RbMgMnCl6 (C2), (100) surface, 6.5 Å film / HSEsol / CBM depth below vacuum: 6.07 eV